First-principles data

Ga<sub>7</sub>AlSb<sub>8</sub> in #216 by r2SCAN+rVV10 => density 5.42 g/cm³, energy above competing phases 1 meV/atom, cohesive energy 3.17 eV/atom
Cu<sub>2</sub>Ge<sub>3</sub>O<sub>8</sub> in #12 by r2SCAN+U => density 5.87 g/cm³, energy above competing phases 61 meV/atom
Ba9Nb10O30 in P-1 by HSE06 => density 6.54 g/cm³, energy above competing phases 17 meV/atom
CdTi<sub>3</sub>N<sub>2</sub> in #194 by LDA => density 6.51 g/cm³, states at Fermi level 0.31 per eV per atom
Sc<sub>6</sub>IrO<sub>12</sub> in #148 by r²SCAN => density 5.06 g/cm³, energy above competing phases 4 meV/atom, cohesive energy 6.63 eV/atom
WTe3O12 in P-1 by HSE06 => density 6.63 g/cm³, energy above competing phases 16 meV/atom
Zn3Al2Te6 in R3 by r2SCAN+rVV10 => density 5.15 g/cm³, energy above competing phases 19 meV/atom, cohesive energy 3.03 eV/atom
Cu<sub>16</sub>Fe<sub>8</sub>GeSi<sub>7</sub>Se<sub>32</sub> in #5 by r²SCAN => density 5.23 g/cm³, energy above competing phases 20 meV/atom, cohesive energy 3.76 eV/atom
Fe<sub>7</sub>Ni<sub>3</sub> in #123 by r²SCAN => density 8.21 g/cm³, energy above competing phases 36 meV/atom, cohesive energy 4.70 eV/atom, states at Fermi level 0.71 per eV per atom
MgPd in #123, no spin by r²SCAN => density 6.93 g/cm³, cohesive energy 3.62 eV/atom, states at Fermi level 0.323 per eV per atom
In<sub>4</sub>As<sub>3</sub>P in #215 by r2SCAN+rVV10 => density 5.41 g/cm³, energy above competing phases 3 meV/atom, cohesive energy 3.26 eV/atom
NiRhAs in #62 by r²SCAN => density 10.03 g/cm³, energy above competing phases 32 meV/atom, cohesive energy 4.72 eV/atom, states at Fermi level 0.26 per eV per atom; vs measured: NiRhAs (zaccariniite, Cu2Sb type, P4/nmm): density = 10.09 g/cm³ (synthetic, directly measured)
Fe<sub>3</sub>ZrO<sub>8</sub> in #71 by r²SCAN => density 5.01 g/cm³, energy above competing phases 100 meV/atom, cohesive energy 5.44 eV/atom
Cu<sub>3</sub>Co<sub>9</sub>O<sub>16</sub> in #21 by r2SCAN+U => density 6.23 g/cm³, energy above competing phases 5 meV/atom
rock salt lanthanum phosphide in #225 by r²SCAN => density 5.04 g/cm³, energy above competing phases -235 meV/atom, cohesive energy 5.48 eV/atom; vs measured: density = 5.22 g/cm³, cohesive energy = 1050 kJ/mol (heats of formation)
Ba5Ga6O14 in Cmc21 by r²SCAN => density 5.45 g/cm³, energy above competing phases 42 meV/atom, cohesive energy 5.18 eV/atom
B1 hafnium monocarbide, no spin by r²SCAN => density 12.66 g/cm³, cohesive energy 8.12 eV/atom, states at Fermi level 0.114 per eV per atom; vs measured: HfC (B1, Fm-3m): cohesive energy = 7.825 eV per atom; HfC (face-centred cubic, Fm-3m): density = 12.7 g/cm³ (theoretical density)
Ba<sub>3</sub>NiRuIrO<sub>9</sub> in #164 by r²SCAN => density 7.44 g/cm³, energy above competing phases 12 meV/atom, cohesive energy 5.29 eV/atom, states at Fermi level 0.33 per eV per atom
CdGaSbS in R3m by r2SCAN+rVV10 => density 5.21 g/cm³, energy above competing phases 14 meV/atom, cohesive energy 3.04 eV/atom
Sc<sub>3</sub>TlB in #221 by r2SCAN+rVV10 => density 5.74 g/cm³, energy above competing phases 76 meV/atom, cohesive energy 4.71 eV/atom, states at Fermi level 0.77 per eV per atom
Co<sub>8</sub>Al<sub>16</sub>B in #166, no spin by r²SCAN => density 4.75 g/cm³, cohesive energy 4.33 eV/atom, states at Fermi level 0.224 per eV per atom
Ti<sub>4</sub>CoPd in #123 by r2SCAN+rVV10 => density 6.58 g/cm³, energy above competing phases 10 meV/atom, cohesive energy 5.21 eV/atom, states at Fermi level 0.64 per eV per atom
La<sub>36</sub>Mo<sub>5</sub>TeO<sub>72</sub> in #2 by r²SCAN => density 6.14 g/cm³, energy above competing phases 7 meV/atom, cohesive energy 6.71 eV/atom
Y<sub>2</sub>WO<sub>6</sub> (yttrium oxytungstate) in #19 by r²SCAN => density 6.51 g/cm³, energy above competing phases 25 meV/atom, cohesive energy 6.99 eV/atom; vs measured: Y2WO6 (P21/m): density = 6630 kg/m³
MnCo<sub>4</sub>Ga<sub>3</sub> in #42 by r²SCAN => density 8.83 g/cm³, energy above competing phases 24 meV/atom, cohesive energy 4.02 eV/atom, states at Fermi level 0.35 per eV per atom
HfCoAs in Pnma by r²SCAN => density 11.81 g/cm³, energy above competing phases 46 meV/atom, cohesive energy 5.42 eV/atom, states at Fermi level 0.10 per eV per atom
Ca2GaPN4 in I-4 by r²SCAN => density 3.97 g/cm³, energy above competing phases 86 meV/atom, cohesive energy 4.77 eV/atom
TiNbPSe in R3m, no spin by r²SCAN => density 6.00 g/cm³, cohesive energy 5.24 eV/atom, states at Fermi level 0.612 per eV per atom
KClF<sub>4</sub> (potassium tetrafluorochlorate) in #140 by r2SCAN+rVV10 => density 2.58 g/cm³, energy above competing phases -95 meV/atom, cohesive energy 2.56 eV/atom
KLa<sub>2</sub>NbO<sub>6</sub> in #12 by r²SCAN => density 5.32 g/cm³, energy above competing phases -32 meV/atom, cohesive energy 6.51 eV/atom
TbAgTe<sub>2</sub> in #113 by rev-vdW-DF2 => density 7.44 g/cm³, energy above competing phases 20 meV/atom
Sc<sub>5</sub>SeS<sub>4</sub> in #166 by r²SCAN => density 3.94 g/cm³, energy above competing phases 33 meV/atom, cohesive energy 5.50 eV/atom, states at Fermi level 0.59 per eV per atom